First-principles data

formula & symmetry & case & theory & remark & result \\
\hline
orthorhombic HfO$_{2}$ & Pca2$_{1}$, #29 & zirconium–scandium complex ($\mathrm{Zr_{Hf}}$–$\mathrm{Sc_{Hf}}$), charge 0, spin 1/2, about C1 symmetry, nucleus: O with 1 Zr at 2.02 Å, 1 Hf at 2.10 Å and 1 Sc at 2.16 Å, 2.69 Å from the atom with the most spin & HSE06 & the electron may be partly the host's own & ¹⁷O hyperfine coupling (A$_{xx}$ + A$_{yy}$ + A$_{zz}$)/3 -5.06 MHz; electron–nuclear dipolar coupling constant T for ¹⁷O (A∥ = A$_{iso}$ + 2T) -6.12 MHz; electric quadrupole interaction constant eQV_zz/h of O-17 -0.93 MHz; asymmetry parameter η 0.87; Voronoi spin population of the atom 0.033 electrons; spin-up minus spin-down s occupation in the atom's PAW sphere 0.001 electrons \\
sapphire (Al$_{2}$O$_{3}$) & - & vacancy–hafnium complex ($\mathrm{V_{Al}}$–$\mathrm{Hf_{Al}}$), charge +1, spin 3/2, about C1 symmetry, nucleus: O with 4 Al at 1.85 to 2.09 Å, 2.31 Å from the atom with the most spin & r2SCAN on HSE06 geometries & the ground state is unsure; in a test radical the isotropic part was over 25% off the all-electron value & ¹⁷O hyperfine coupling (A$_{xx}$ + A$_{yy}$ + A$_{zz}$)/3 -12.3 MHz; electron–nuclear dipolar coupling constant T for ¹⁷O (A∥ = A$_{iso}$ + 2T) -8.31 MHz \\
baddeleyite (ZrO$_{2}$) & - & oxygen–tantalum complex ($\mathrm{O_{i}}$–$\mathrm{Ta_{Zr}}$), charge 0, spin 1/2, about C1 symmetry, nucleus: O with 3 Zr at 2.06 to 2.12 Å, 4.4 Å from the atom with the most spin & PBEsol on HSE06 geometries & this charge is never the stable one & ¹⁷O hyperfine coupling (A$_{xx}$ + A$_{yy}$ + A$_{zz}$)/3 -5.34 MHz; electron–nuclear dipolar coupling constant T for ¹⁷O (A∥ = A$_{iso}$ + 2T) -4.27 MHz; electric quadrupole interaction constant eQV_zz/h of O-17 -0.61 MHz; Voronoi spin population of the atom 0.026 electrons \\
α-quartz SiO2 & P3221 & Ga on Si's site next to interstitial Cu, charge -1, spin 1/2, about C1 symmetry, nucleus: O with 2 Si at 1.61 to 1.69 Å, 2.77 Å from the atom with the most spin & DD-PBE0 on HSE06 geometries & this charge is never the stable one & ¹⁷O hyperfine coupling (A$_{xx}$ + A$_{yy}$ + A$_{zz}$)/3 -106 MHz; electron–nuclear dipolar coupling constant T for ¹⁷O (A∥ = A$_{iso}$ + 2T) -19.1 MHz; electric quadrupole interaction constant eQV_zz/h of O-17 -4.92 MHz; Voronoi spin population of the atom 0.124 electrons \\